Simulation summary

Calculations on v$_{Mo}^{×}$ (site 2 of 3) in AgMo$_{5}$ (C2/m, monoclinic) (36 atoms per supercell) with DFT (r2SCAN) yield a maximum change in position of a host atom of 0.167 Å.
Calculations on the (010) surface of TiMo (Pmmn) (7.9 Å film) with DFT (r2SCAN) yield an electron work function of 3.46 eV.